r²SCAN+SOC gives monoclinic violet tungsten oxide (-0.75% biaxial strain in the (001) plane) a D(E) averaged from about 0.4 eV below to about 0.4 eV above EF of 0.184 states/eV per atom, a strain-induced change in total energy of 2.415 meV atom⁻¹ and an average in-plane normal stress (+ tensile, − compressive) of -3.919 GPa.
OFR2 gives Ba2SrFeS6 in I4/m a computed E_gap of 0.0 eV.
HSE06 gives Mg₄Sn₃ in Immm, no. 71 (at 1.5 GPa) a computed E_gap of 0.0 eV.
B1WC gives SiC₂N₄ in Pn-3m, no. 224 a computed E_gap of 5.6 eV.
HSE06 predicts that Cd₄AsSe₂I in C2, no. 5 has a volumetric mass density of 5.358 g/cc and an average nearest-neighbor distance of 2.661 Å.
PBEsol predicts that Fe2Ni3Ge in P-3m1 (remark: doubtful: the cells may differ in a second way, such as a distortion that only some of them made, so their differences needn't come from the stated change) has a R(589 nm) of 56.19 %, a n at 589 nm of 2.640, an optical constant k at λ = 589 nm of 3.295, a n at 193 nm of 1.703 and an optical constant k at λ = 193 nm of 2.138.
LDA gives Ga₄AsBi₃ in P-43m, no. 215 a D(E) averaged from about 0.2 eV below to about 0.2 eV above EF of 0.072 states/eV per atom.
PBEsol predicts that Sc₄RuCo in P4/mmm, no. 123 (+1.5% biaxial strain in the (001) plane, other dimensions held) has a D(E) averaged from about 0.2 eV below to about 0.2 eV above EF of 0.717 states/eV per atom, a DOS spin polarization near EF of -0.63 %, a largest local magnetic moment (spin contribution) of 0.723 Bohr magnetons, a strain-induced change in total energy of 5.726 meV atom⁻¹ and an average in-plane normal stress (+ tensile, − compressive) of 3.350 GPa.
BLYP gives Li2TaO3 in Immm a D(E) averaged from about 0.2 eV below to about 0.2 eV above EF of 0.192 states/eV per atom.
SOGGA gives Hf2TiVO8 in Pmmm a computed E_gap of 0.0 eV.
GAM gives LiCa₅Hg₅Sn in Imm2, no. 44 (on the lattice of LiCa5Zn5Sn) a computed E_gap of 0.0 eV.
r2SCAN gives HgInAsSe in R3m, no. 160 a formation enthalpy of -0.3 eV per atom.